Computed values

Crystal	Case	Functional	Remark	ΔE vs. the mean of the q+1 and q−1 charge states (state q never stable if ΔE > 0) [eV]
a-InGaZnO4 at a low density of 5.24 g/cm³	O vacancy with one H 3.8 Å away (charge 0; as H on metal; the missing O was bonded to 1 In and 2 Zn; the metals nearest to the vacant site are Zn at 1.8 Å, In at 1.9 Å, Zn at 2.1 Å, Zn at 2.5 Å and Zn at 3.2 Å)	DFT-HSE06	not checked against measurements; a learned potential made the glass	0.93